| formula | case | method | remark | result |
|---|---|---|---|---|
| interstitial C solute at the 48.9° asymmetric Σ51 GB, (1 -4 0)/(-10 -2 7), in bcc Mo | ML-potential energy ranking 24 of 123 (1 = lowest energy), solute loading 0.81 atoms per nm² | PBEsol + Landauer transport | the same calculation in r2SCAN missed its lab check on pure metals' clean boundaries | additional specific resistance due to the solute 0.009 fΩ m²; RA product 0.991 fΩ m²; average probability that an electron coming from the (1 -4 0) grain is reflected 56.5 %; average probability that an electron coming from the (-10 -2 7) grain is reflected 54.3 %; Landauer conductance per unit area 0.5589 ×10¹⁵ S/m² |
| gaseous RuI2 | name: ruthenium diiodide | ωB97X-D3(BJ) | - | Hirshfeld charge on Ru 0.41 e; Hirshfeld charge on each I atom -0.20 e; Hirshfeld ρs(Ru) 3.38; Hirshfeld spin on each I 0.31 |
| Si | (C(Si)–H(i)) defect complex, charge +1, C3v symmetry, local vibrational mode: the 4th highest of 4 | r2SCAN meta-GGA | - | harmonic vibrational frequency 549 cm⁻¹; harmonic vibrational frequency of the deuterated defect (H → D) 540 cm⁻¹; harmonic wavenumber ν̃ with the defect's carbon-12 atom replaced by carbon-13 540 cm⁻¹ |
| the aqueous reaction H2O + Ti(OH)3(OHf(OH)3) → Hf(OH)4 + Ti(OH)4 | undissociated molecules at 1 mol/L in pure water, no explicit solvent | r²SCAN-D4/SMD//B3LYP-D4 | checked against only a few measurements | change in Gibbs energy on reaction at 25 °C 15.8 kJ mol⁻¹ |